Task: estimate the WC result for enargite-type Cu3SbS4.
Answer: electronic density of states near the Fermi level (within about 0.4 eV) 0.293 states/eV per atom

Task: estimate the HSE06 hybrid DFT result for KGeF3 [P2_1/m, no. 11].
Answer: minimum interatomic distance 1.836 Å

Q: What does HSE06 hybrid DFT give for Sc substituting for Ti in YTi2Co3 [P4/mmm] (1 in 8) (remark: doubtful: the cells may be in different spin or electronic states, so their differences needn't come from the stated change)?
A: The ΔE_sub is -8.71 eV.

Q: What does HISS give for Ta8RuAlC6 [P-6m2, no. 187]?
A: The incompressibility is 295 GPa.

Q: What does HISS give for a (110)-oriented MgCN2 surface [I-42d, no. 122] (thickness t = 12.6 Å) (remark: doubtful: the cells may differ in a second way, such as a distortion that only some of them made, so their differences needn't come from the stated change)?
A: The ionization energy is 7.67 eV.

Task: estimate the r2SCAN+SOC result for a neutral Se vacancy (VSe) (site 1 of 2) in a sheet of Mo2SSe2Te (relative to the pure elements, supercell of 36 atoms) (remark: doubtful: it includes the strain energy of another functional's geometry).
Answer: E_form 2.93 eV

Task: estimate the PET-OMat-S (machine-learned potential) result for a (100)-oriented K2CuVSe4 surface [Fddd, no. 70] (thickness t = 4.2 Å).
Answer: γ_surf 0.70 J/m²

Task: estimate the M06-SX result for Ag incorporated on the Al sublattice (AgAl) (site 1 of 3) in Al4CO4 [Cmc2_1, no. 36] (sublattice concentration 1/24).
Answer: computed max. energy gap near E_F 3.091 eV

Task: estimate the GGA-PBEsol result for a (110)-oriented film of TiNbVIr (~13 Å thick, outermost Ir replaced by Co).
Answer: average nearest-neighbor distance 2.548 Å, distance between the outermost atomic planes 11.00 Å and first-neighbor distance from a substitutional site to the film's host atoms 2.386 Å

Task: estimate the TM result for a neutral Ag vacancy (VAg) in Mg2AgO6I [R3, no. 146] (relative to the pure elements, supercell of 40 atoms) (remark: doubtful: it includes the strain energy of another functional's geometry).
Answer: E_form 0.68 eV

Task: estimate the vdW-DF2 result for I incorporated on the Se sublattice (ISe) (2-fold site) in a sheet of GaSe2 (sublattice concentration 1/48).
Answer: E_vac − E_CBM 4.79 eV

Task: estimate the MACE-MPA-0 (machine-learned potential) result for Co2PtNiCu4 [P3m1].
Answer: ΔH_f 0.09 eV atom⁻¹